| Crystal | System | Theory | Remark | Initial-state In 1s binding-energy shift (relative to its element's mean in the defect-free film) [eV] | Initial-state In 1s binding-energy shift (relative to the same atom without the defect) [eV] |
|---|---|---|---|---|---|
| reduced-density amorphous InGaZnO$_{4}$ (ρ = 5.24 g cm⁻³) | In atom (bonded to 6 O; 3.47 Å from the defect) at an O vacancy holding one H (charge +1; as H on metal; the missing O was bonded to 1 Ga and 2 Zn; nearest metals Ga at 1.9 Å, Zn at 2.1 Å, Zn at 2.2 Å, Zn at 3.0 Å and Ga at 3.0 Å) | r2SCAN | not checked against measurements; a learned potential made the glass; includes a lasting rearrangement of the glass; without the cell's charged background, about 0.2 eV higher per unit of positive charge; with the core hole its sign may differ | 0.18 | 0.08 |